First-principles data

## K2CuIrH6 (space group P-3m1), (11-20) surface, 5.6 Å film
HSEsol results
calculated bandgap energy: 2.87 eV

## In2PSb (space group Pm), neutral In-on-P antisite (site 2 of 3), 24-atom cell, from the pure elements
r²SCAN+D3(BJ)-ATM results
remark: doubtful
energy of formation: 1.95 eV

## YScInN3 (space group P4/nmm), (100) surface, 9.9 Å film
DFT-r2SCAN results
ionization potential: 3.84 eV

## TaSnS₃Se (space group P3m1)
r²SCAN+D3(BJ) results
lattice parameter a: 3.546 angstrom
lattice constant c: 12.00 angstrom

## HfTaB₄ (space group P6/mmm)
DFT (LDA) results
density of states within about 0.2 eV of the Fermi energy: 0.216 states/eV per atom

## TaSn₃S₈ (space group C2/m)
r²SCAN+D3(BJ) results
density of states within about 0.4 eV of the Fermi energy: 0.164 states/eV per atom

## Ag4HgGe2S7 (space group Cc), Cd substituting for Ag (site 2 of 4), 1 in 8
DFT-HSE06 results
calculated widest DOS gap near the Fermi level E_F: 1.378 eV
calculated energy of the lowest unoccupied state relative to the highest occupied state: 0.000 eV

## Sr₂SeI₂ (space group C2/m)
DD-r²SCANH results
calculated bandgap energy: 4.84 eV

## BeSnPAs (space group Cc), neutral vacancy on the arsenic sublattice (V_As), 32-atom cell, μ_i = μ_i(pure element)
PET-OMAD-S (machine-learned potential) results
energy of formation: 1.84 eV

## Y₄Ir₄Ga (space group C2/m), neutral vacancy on the iridium sublattice (V_Ir) (10-fold site), cell size N_atoms = 27
DFT-r2SCAN results
average outward displacement of the defect's nearest neighbors: 0.032 angstrom
maximum atomic displacement in the host lattice: 0.090 angstrom

## NaO₄I (space group C2/c), magnesium at the sodium position (Mg_Na), 1 in every 4 substituted
SCAN results
remark: doubtful: it includes the strain energy of another functional's geometry
substitution energy: -1.28 eV

## Hf₂Nb₄CN₅ (space group P3m1), neutral vacancy on the niobium sublattice (V_Nb) (site 4 of 4), cell size N_atoms = 48
HSEsol results
density of states within about 0.4 eV of the Fermi energy: 0.217 states/eV per atom